formula; symmetry; functional; result
Co2 Cr1 Ni1; P4/mmm, tetragonal; r2SCAN; "mean Bader basin volume (Cr) 9.8 Å³; mean Bader basin volume (Co) 11.4 Å³; mean Bader basin volume (Ni) 11.8 Å³"
Cr(C3H6O)2(SCN)2; P-1; r2SCAN+rVV10; "mean Bader basin volume (N) 17.6 Å³; mean Bader basin volume (H) 6.3 Å³; mean Bader basin volume (Cr) 10.5 Å³; mean Bader basin volume (C) 9.7 Å³; mean Bader basin volume (O) 16.4 Å³; mean Bader basin volume (S) 30.0 Å³"
Ba1 Nb1 O6 Sr1 Y1; P-1, triclinic; r2SCAN; "mean Bader basin volume (Ba) 22.2 Å³; mean Bader basin volume (Sr) 17.3 Å³; mean Bader basin volume (Y) 12.0 Å³; mean Bader basin volume (Nb) 8.8 Å³; mean Bader basin volume (O) 14.3 Å³"
Ca1 Hf15 O31; P1, triclinic; r2SCAN; "mean Bader basin volume (Ca) 11.9 Å³; mean Bader basin volume (Hf) 10.0 Å³; mean Bader basin volume (O) 12.2 Å³"
Ag3 F6 I2 Nb1; C2/m, monoclinic; r2SCAN; "mean Bader basin volume (Ag) 23.5 Å³; mean Bader basin volume (Nb) 8.5 Å³; mean Bader basin volume (I) 39.8 Å³; mean Bader basin volume (F) 15.7 Å³"
AuSe2Br; Cm; r2SCAN+rVV10; "mean Bader basin volume (Au) 21.5 Å³; mean Bader basin volume (Se) 23.3 Å³; mean Bader basin volume (Br) 32.2 Å³"
Co1 Gd1 Si2; Cmcm, orthorhombic; r2SCAN; "mean Bader basin volume (Gd) 16.5 Å³; mean Bader basin volume (Co) 14.7 Å³; mean Bader basin volume (Si) 17.1 Å³"
K3 La2 Pa1 Se6; C2/m, monoclinic; r2SCAN+rVV10; "mean Bader basin volume (K) 21.5 Å³; mean Bader basin volume (La) 22.7 Å³; mean Bader basin volume (Pa) 22.8 Å³; mean Bader basin volume (Se) 39.9 Å³"